Calculated properties

Calculations on the P_In–Be_In center in InP (indium phosphide) (charge -1, Cs symmetry, local vibrational mode: the 12th highest of 13 found about its light atoms, in a phonon gap) with r²SCAN (remark: further local modes may be missing; the cell may be too small) yield a proportion of the vibrational mode's kinetic energy localised on one phosphorus atom 2.90 Å from the defect's phosphorus of 0.28, a proportion of the vibrational mode's kinetic energy localised on the phosphorus of the defect of 0.11, a fraction of the mode's kinetic energy on a nearby In atom (largest contribution among 3 such atoms) of 0.10, a fraction of the mode's kinetic energy on a nearby In atom (2nd largest contribution among 3 such atoms) of 0.09, a fractional contribution of a nearby indium atom to the kinetic energy of the mode (3rd highest of 3 such contributions) of 0.09 and a mode KE fraction on P at 2.32 Å from the defect P (maximum over 2 such atoms) of 0.07.
With r²SCAN, we obtain for the P_N–As_N center in GaN (gallium nitride) (charge +1, C1 symmetry, local vibrational mode: the 3rd highest of 3, mainly a stretch of Ga-P, in a phonon gap) a proportion of the vibrational mode's kinetic energy localised on the phosphorus of the defect of 0.67, a squared amplitude of the normalized mass-weighted eigenvector on a Ga atom 2.26 Å from the defect P of 0.16, a squared amplitude of the normalized mass-weighted eigenvector on a Ga atom 2.21 Å from the defect P of 0.10 and a tilt of the defect P atom's oscillation direction away from the c-axis of 81 degrees.
Calculations on the Hᵢ–v_Y center in C-type yttrium oxide (charge -2, C1 symmetry, local vibrational mode: the 2nd highest of 3 found about its light atoms, a bend or wag of H across its bond to O) with r²SCAN yield a proportion of the vibrational mode's kinetic energy localised on the hydrogen of the defect of 0.95, a fractional contribution to the kinetic energy of the mode from one oxygen atom located 0.97 Å from the defect hydrogen of 0.03 and an angular deviation from ⟨110⟩ of the motion of the hydrogen atom in the defect of 4 degrees.
Calculations on the Ti_Hf–Si_Hf center in monoclinic hafnium oxide [P2₁/c] (charge -1, C1 symmetry, local vibrational mode: the 2nd highest of 3, mainly a stretch of O-Si) with r²SCAN yield a fractional contribution to the kinetic energy of the mode from one oxygen atom located 1.65 Å from the defect silicon of 0.52, a proportion of the vibrational mode's kinetic energy localised on the silicon of the defect of 0.20, a fractional contribution to the kinetic energy of the mode from one oxygen atom located 1.64 Å from the defect silicon of 0.11 and a fractional contribution to the kinetic energy of the mode from one oxygen atom located 1.66 Å from the defect silicon of 0.10.
With r²SCAN, we obtain for P_Ga in GaP (gallium phosphide) (charge 0, C3v symmetry, local vibrational mode: the highest of 3, 2-fold degenerate) a proportion of the vibrational mode's kinetic energy localised on the phosphorus of the defect of 0.50, a fraction of the mode's kinetic energy on one P atom 2.23 Å from the defect P (largest among 3 such atoms) of 0.15, a fraction of the mode's kinetic energy on one P atom 2.23 Å from the defect P (2nd largest among 3 such atoms) of 0.15 and a proportion of the mode's vibrational kinetic energy localized on one P neighbor 2.23 Å from the P of the defect (3rd highest of 3 such neighbors) of 0.15.
With r²SCAN, we obtain for Al on La's site next to Sr on La's site in hexagonal La2O3 [P-3m1] (charge -1, C1 but nearly Cs symmetry, local vibrational mode: the 2nd highest of 4, mostly of atoms other than the defect's Al) a fractional contribution to the mode's kinetic energy from the largest contributor of 3 oxygen atoms 1.80 Å from the defect's aluminum of 0.49, a kinetic energy distribution (KED) fraction for the 2nd most contributing of 3 O atoms located 1.80 Å from the defect Al of 0.18, a fraction of the mode's kinetic energy on an O atom 1.80 Å from the defect's Al (3rd largest fraction among 3 such atoms) of 0.12, a fractional contribution to the kinetic energy of the mode from one oxygen atom located 1.79 Å from the defect aluminum of 0.11 and a proportion of the vibrational mode's kinetic energy localised on the aluminum of the defect of 0.09.
With r²SCAN, we obtain for the O_C–O_C center in 4H-silicon carbide [P6₃mc] (4H polytype, charge -1, C1 symmetry, local vibrational mode: the only one found about its light atoms, in a phonon gap) a squared amplitude of the normalized mass-weighted eigenvector on a Si atom 1.93 Å from the defect O of 0.02.
Calculations on the v_Zn–Al_Zn center in ZnO (zinc oxide) (charge -1, C1 symmetry, local vibrational mode: the 3rd highest of 7 found about its light atoms) with r²SCAN (remark: the defect has a further local mode, which wasn't calculated) yield a proportion of the vibrational mode's kinetic energy localised on the aluminum of the defect of 0.34, a proportion of the vibrational mode's kinetic energy carried by an O neighbour 1.80 Å away from the Al of the defect (greater share of 2 such neighbours) of 0.28, a mode kinetic energy fraction on O at 1.80 Å from the defect Al atom (lower value of 2 such neighbors) of 0.25 and a tilt of the defect Al atom's oscillation direction away from the c-axis of 40 degrees.